compound  space group  case  theory  remark  result
bare W(110) versus 4H-SiC(0001), with one OH on each top Si atom  -  initial uptake of tetrakis(dimethylamido)hafnium after the inhibitor aniline (100 Pa; a full layer wherever it stays), precursor supplied at 10 Pa  transition-state theory on rev-vdW-DF2//r²SCAN+rVV10 (no better than guessing on published processes)  this method missed its lab check on sticking probabilities; first steps on ideal surfaces, not a film's selectivity; this approach missed its lab check on selectivity; uptake on W(110) is rough; uptake on hydroxylated SiC may be too high  log10 of the uptake rate on W(110) over that on hydroxylated SiC at 150 °C -5.1; log10 of the uptake rate on W(110) over that on hydroxylated SiC at 250 °C -4.1; log10 of the uptake rate on W(110) over that on hydroxylated SiC at 350 °C -3.3
zinc-blende GeSi  -  Mg<sub>Si</sub> center  DD-RSH-CAM  -  shortest Mg–Ge bond length, q = 0 2.47 Å; off-center distance of the Mg dopant, charge state 0 0.17 Å; shortest Mg–Ge bond length, q = -1 2.48 Å; off-center distance of the Mg dopant, charge state -1 0.15 Å
a-InGaZnO<sub>4</sub>  -  O atom (neighbours Ga at 1.90 Å (which has 4 O), Ga at 1.90 Å (4 O), Zn at 2.09 Å (4 O), Zn at 2.20 Å (5 O); 2.72 Å from the defect) at an O vacancy (charge +2; the missing O was bonded to 1 Ga and 3 Zn; nearest metals Zn at 2.1 Å, Zn at 2.6 Å, Zn at 2.7 Å, Ga at 2.9 Å and In at 3.5 Å), broadening = 1 eV, energy calibrated to expt. ZnO peak  r²SCAN with a full core hole  such values missed their lab check; a learned potential made the glass  leading-edge position of the O K-edge XAS at σ<sub>abs</sub> = 0.25 Mb 531.82 eV; O K-edge XAS centroid (528–548 eV) 538.92 eV; O K-edge NEXAFS peak position (1st of 3) 535.3 eV; hν at the 2nd of 3 O K-edge absorption maxima 538.4 eV; energy position of peak 3 of 3 in the O K-edge absorption spectrum 543.1 eV
gaseous niobium pentafluoride (NbF5)  -  F atom (bonded to Nb; F-Nb 1.84 Å; one of 3 alike), free molecule  r²SCAN on r²SCAN+rVV10 geometries  -  Q<sub>Bader</sub> of F (ground state) -0.60 e; atoms-in-molecules (AIM) charge on F with the core vacancy present and its charge counted 0.08 e
H interstitial at the SiO<sub>2</sub>/Si<sub>0.75</sub>Ge<sub>0.25</sub>(110) interface (Si<sub>0.75</sub>Ge<sub>0.25</sub> strained to Si)  -  5.2 Å inside a-SiO<sub>2</sub> from interface 2, coordinated by 1 O (q = +1) or 1 Si (q = -1)  HSE06  one site in one model  spin-only total magnetic moment of the supercell, charge state +1 0.00 μB; nearest-neighbor distance of the H atom, to O, charge state +1 1.029 Å; IAO partial charge on H (charge state +1) 0.42 e
first saddle point along the Sc–N bond-breaking path for Sc(OH)<sub>2</sub>(H<sub>2</sub>O)-NHSc(OH)<sub>2</sub>(H<sub>2</sub>O) (ScN cluster model) + F⁻ in water  -  3 further explicit waters, etchant at 1 mol/L, a path on which the metal first binds the new group; at this point: Sc-F forms  ωB97M-V/SMD//B3LYP-D4  -  Sc-N WBO (bond to leaving group) 0.49; IAO-derived charge of the scandium center 1.40 e; leaving N atom charge (IAO) -1.03 e; WBI of the forming Sc–F bond 0.07
clean (110) facet of W  -  reaction Hf(OtBu)4 → C16H35HfO4* + H* (by C-H scission; Hf(OtBu)4 = tetrakis(tert-butoxo)hafnium) at a full inhibitor layer of 3-hexyne (bound by hexyne → C6H9* + ½ H2; 3.4 per nm²), surface cell area 1.48 nm², p = 10 Pa  transition-state theory on r²SCAN+rVV10  not checked against measurements; with estimated vibrations  Arrhenius activation energy E<sub>a</sub> with the adsorbed state as initial state, T = 250 °C 2.54 eV; log10 of the prefactor of the reaction from the adsorbed state in s⁻¹ at 250 °C 9.7; log10 of the surface reaction rate constant relative to the adsorbed state, k in s⁻¹, T = 250 °C -14.7; log k<sub>b</sub> (base 10, backward reaction, s⁻¹) at 250 °C 8.8; log10 γ (γ = reaction probability per collision) at 250 °C -28.4
gas-phase reaction [BMe2(NMe2)]2 → 2 BMe2(NMe2)  -  -  PBE0-D3(BJ)  not checked against measurements  ΔH<sub>diss</sub>(298 K) 42.9 kJ/mol; entropy of reaction, ΔS<sub>rxn</sub> (T = 298 K, P = 1 bar) 267 J/(mol K)
gas-phase reaction Pd(PF3)3 → Pd(PF3)2 + PF3  -  -  ωB97M(2)//PBE0-D3(BJ)  not checked against measurements  DH_298 (bond dissociation enthalpy) 102.1 kJ/mol
La-doped wurtzite GaN with La on 25% of cation sites  -  fully relaxed, single Ga<sub>36</sub>La<sub>12</sub>N<sub>48</sub> SQS, single domain  r²SCAN+rVV10  not checked against measurements  piezoelectric modulus e<sub>33</sub> 1.03 C/m²; piezoelectric modulus e<sub>31</sub> -0.74 C/m²; piezoelectric modulus e<sub>15</sub> -0.57 C/m²; piezoelectric modulus e<sub>31</sub>,f of a laterally clamped film -1.16 C/m²
gaseous IrO2Cl2  -  name: dichlorodioxoiridium  ωB97X-D3(BJ)  -  center-to-ligand Ir-O separation 1.701 Å; center-to-ligand Ir-Cl separation 2.224 Å; angle between two Ir–Cl bonds 89 deg; ∠Cl–Ir–O 111 deg; angle between two Ir–O bonds 119 deg
β-phase Ga<sub>2</sub>O<sub>3</sub> (C2/m) doped on Ga sites to Ta/(Ta + Ga) = 1.67 at.% (6.3×10²⁰ Ta atoms/cm³)  -  periodic supercell, dopant charge state q = 0, site next to 6 O, undoped r2SCAN cell parameters, SOC not included  r2SCAN  the same calculation in HSE06 missed its lab check  computed carrier-induced bandgap shift at matched electron density (undoped host, uniform neutralising background) -0.008 eV; increase in the absorption threshold energy on adding the same number of electrons to the undoped host in jellium 0.840 eV; optical mass of the pristine host at the same free-electron density with compensating jellium 0.389 m_e; unscreened ω<sub>p</sub> of the jellium-compensated pristine host at equal electron concentration 1.50 eV
Au atom adsorbed on the surface of a freestanding 1T-SnSe<sub>2</sub> monolayer  -  -  HSE06  not checked against measurements  formation enthalpy of the neutral defect with respect to fcc Au 1.04 eV
RuGa  Pm-3m  slip by [001] on (110)  PBEsol on r²SCAN geometries  not checked against measurements  unstable stacking-fault energy, relaxed only along the normal 847 mJ/m²
5-layer stack of MoS2 in AbA BcB CbC AcA CaC stacking  -  anion positions in capital letters, lowest atomic plane first  HSE06 on r²SCAN+rVV10 geometries  not checked against measurements  average electrostatic potential at the atoms of layer 2 relative to those of layer 1 (layers numbered from the bottom) -43.8 mV; average electrostatic potential at the atoms of layer 3 relative to those of layer 2 (layers numbered from the bottom) 0.2 mV; average electrostatic potential at the atoms of layer 4 relative to those of layer 3 (layers numbered from the bottom) 51.0 mV; average electrostatic potential at the atoms of layer 5 relative to those of layer 4 (layers numbered from the bottom) -6.7 mV
clean α-Al<sub>2</sub>O<sub>3</sub>(0001)  -  surface O atom (bonded to H and 3 Al; 0.1 Å below the adsorbate-free surface's top heavy atom) beside reacted H2S (split into SH (on Al) and H (on O)), surface coverage 0.73 nm⁻²  r²SCAN ΔSCF on r²SCAN+rVV10 geometries  its lab check passed, but had no case like this; other products may be lower  E<sub>B</sub>(O 1s) (adsorbate-free surface E<sub>vac</sub> = 0, calibrated to one experimental line) 537.83 eV; oxygen 1s core-electron binding energy shift (ΔCEBE) from the same level in the substrate 2.49 eV; O 1s BE shift from the substrate line (initial-state part only) 1.79 eV; relaxation contribution to the O 1s chemical shift with respect to the substrate peak 0.70 eV
gas-phase reaction SiH3(NMe2) + NH3 → SiH2(NH2)(NMe2) + H2  -  -  transition-state theory on CCSD(T)//PBE0-D3(BJ)  not checked against measurements; the barrier from the reactants' complex may be much higher  log10 k<sub>eff</sub> (s⁻¹) per molecule at 100 Pa co-reactant pressure and 200 °C -15.2; log10 k<sub>eff</sub> (s⁻¹) per molecule at 100 Pa co-reactant pressure and 300 °C -12.2; log10 k<sub>eff</sub> (s⁻¹) per molecule at 100 Pa co-reactant pressure and 400 °C -10.0
gaseous AlMe2Ph  -  name: dimethyl(phenyl)aluminium  binary-encounter-Bethe (BEB) theory on Hartree-Fock orbitals with an ωB97M-V threshold  not checked against measurements  k<sub>ion</sub> (Maxwellian electrons, k<sub>BT</sub> = 2 eV) 7.1e-16 m³/s; k<sub>ion</sub> (Maxwellian electrons, k<sub>BT</sub> = 3 eV) 5.1e-15 m³/s; k<sub>ion</sub> (Maxwellian electrons, k<sub>BT</sub> = 5 eV) 3.1e-14 m³/s; k<sub>ion</sub> (Maxwellian electrons, k<sub>BT</sub> = 10 eV) 1.5e-13 m³/s
gas-phase electron-impact dissociative ionization e + Ge(NH<sub>2</sub>)<sub>2</sub> → Ge(NH<sub>2</sub>)⁺ + NH<sub>2</sub> + 2e  -  -  PBE0-D3(BJ)//ωB97X-D3(BJ)  not checked against measurements  thermodynamic threshold energy at 0 K 10.39 eV
charge-compensated Eu-doped tetragonal Hf<sub>0.5</sub>Zr<sub>0.5</sub>O<sub>2</sub> (P42/nmc) with Eu on 6.25% of cation sites and vacancies on 1.56% of O sites  -  zero stress, one Hf<sub>15</sub>Zr<sub>15</sub>Eu<sub>2</sub>O<sub>63</sub> special quasirandom structure (SQS)  HSE06  not checked against measurements; the tetragonal cell is distorted, and is tetragonal only on average; 4f levels left out  computed energy gap (counting any defect levels) 5.76 eV
the fcc Ir(001) / 6.8 N atoms per nm² / fcc Ir(001) junction  -  listed from the bottom up, close-packed rows parallel  PBEsol + Landauer transport  the same calculation in r2SCAN missed its lab check on sharp joins of pure metals; an idealized interface  resistance–area product (RA) 0.527 fΩ m²; ⟨R⟩, average electron reflection probability 51.8 %; Landauer conductance per unit area 0.9826 ×10¹⁵ S/m²
reaction cyclo[C(CH2CH3)CH2CH2CHCH]* → EtCpH* + H* on Ni(111)  -  EtCpH: 1-ethylcyclopentadiene  r²SCAN+rVV10//rev-vdW-DF2  the same calculation in rev-vdW-DF2 missed its lab check  forward activation barrier from the adsorbed reactant 0.40 eV
sigma-5 (310)[001] symmetric tilt grain boundary in fcc Rh with C impurity  -  replacing rhodium 1.0 Å from the grain-boundary plane, one solute atom for every 0.91 nm²  r2SCAN  this method missed its lab check; the solute relaxes over 1 Å off that site  energy change on moving the solute from an interstitial site in bulk Rh to the segregation site 0.03 eV
an isolated pair of neutral Li and Fe atoms  -  lowest electronic state found, relative to the separate atoms  scalar-relativistic LDA  not checked against measurements  potential energy of interaction with the atoms 0.7 Å apart 59.31 eV; potential energy of interaction with the atoms 0.8 Å apart 34.10 eV; potential energy of interaction with the atoms 0.9 Å apart 19.54 eV; potential energy of interaction with the atoms 1 Å apart 11.36 eV; potential energy of interaction with the atoms 1.1 Å apart 6.871 eV; potential energy of interaction with the atoms 1.2 Å apart 3.982 eV